First-principles data

At the PBE+D3(BJ) level, SnSSe [C2/m] (-1.5% uniaxial strain along [010]) shows a strain energy Es of 1.769 meV atom⁻¹ and a uniaxial stress (tension positive) of -1.574 GPa.
At the MACE-MPA-0 (machine-learned potential) level, Hg4SeTe3 [R3m] (-4.5% equibiaxial strain in (0001), other strain components zero) shows a strain energy Es of 42.89 meV atom⁻¹ and an average in-plane normal stress (+ tensile, − compressive) of -4.686 GPa.
At the PET-OMat-S (machine-learned potential) level, Sn3Si7 [R3m] (-2.4% biaxial strain in the (0001) plane, other dimensions held) shows a strain energy Es of 14.54 meV atom⁻¹ and an average in-plane normal stress (+ tensile, − compressive) of -4.167 GPa.
According to SevenNet-0 (machine-learned potential), PbSi3C2Ge2 [Pm] (-1% strain applied along the [001] axis) has a strain energy Es of 0.460 meV atom⁻¹ and a uniaxial stress (tension positive) of -0.861 GPa.
According to MACE-MPA-0+D3(BJ) (machine-learned potential), HfPtS4 [P2/m] (+1.6% equibiaxial strain in (001), other strain components zero) has a strain energy Es of 4.133 meV atom⁻¹ and an average in-plane normal stress (+ tensile, − compressive) of 1.990 GPa.
According to DFT (PBEsol), Ag3AuCu2Sn2 [Pm] (+3% equibiaxial strain in (010), other strain components zero) (remark: doubtful) has a strain energy Es of 17.71 meV atom⁻¹.
At the MACE-MPA-0 (machine-learned potential) level, FeCoB2 [Pmn21] (biaxially strained by -0.75% in the (010) plane) shows a strain energy Es of 1.299 meV atom⁻¹ and an average in-plane normal stress (+ tensile, − compressive) of -3.634 GPa.
According to PET-MAD-S 1.6+D3(BJ) (machine-learned potential), Sn4Se3S5 [Cm] (+1.5% biaxial strain in the (001) plane) has a strain energy Es of 4.935 meV atom⁻¹ and an average in-plane normal stress (+ tensile, − compressive) of 2.136 GPa.
According to PET-OMAD-S+D3(BJ) (machine-learned potential), InGaP2 [Pmn21] (sheared by +1.5% between the [001] and [100] axes) has a strain energy Es of 0.490 meV atom⁻¹ and a shear stress τ of 0.462 GPa.
According to SevenNet-0 (machine-learned potential), HfTiSi2 [Pmn21] ([100] axis strained by +2%, remaining dimensions unchanged) has a strain energy Es of 4.260 meV atom⁻¹ and a uniaxial stress (tension positive) of 4.168 GPa.
At the PET-OMAD-S (machine-learned potential) level, BST 50/50 [P4/mmm] (+2.4% equibiaxial strain in (100), other strain components zero) shows a strain energy Es of 16.72 meV atom⁻¹ and an average in-plane normal stress (+ tensile, − compressive) of 8.646 GPa.
At the DFT (PBE) level, Li2SrHfGe2 [P-62m] (-2.4% uniaxial strain along [11-20]) shows a strain energy Es of 3.270 meV atom⁻¹ and a uniaxial stress (tension positive) of -2.073 GPa.
At the Tersoff (force field) level, 4H-carborundum [P63mc] (biaxially strained by -2.4% in the (0001) plane) shows a strain energy Es of 23.26 meV atom⁻¹ and an average in-plane normal stress (+ tensile, − compressive) of -15.60 GPa.
At the DFT (PBE) level, Pb3ZrTi2O9 [Cmm2] (+3.6% uniaxial strain along [010]) shows a strain energy Es of 7.071 meV atom⁻¹ and a uniaxial stress (tension positive) of 4.745 GPa.
According to MACE-MPA-0 (machine-learned potential), Ni4GeSi3 [R3] (biaxially strained by +3% in the (0001) plane) has a strain energy Es of 13.50 meV atom⁻¹ and an average in-plane normal stress (+ tensile, − compressive) of 5.813 GPa.
At the PET-OMat-S (machine-learned potential) level, β-zinc metaphosphate (+1% strain applied along the [010] axis) shows a strain energy Es of 0.310 meV atom⁻¹ and a uniaxial stress (tension positive) of 0.701 GPa.